Simulation summary

Task: estimate the PBE+D3(BJ) result for a neutral tantalum vacancy in hexagonal WTaS4 [P-6m2] (24-atom host supercell).
Answer: N(E) within ~0.4 eV of EF 0.285 states/eV per atom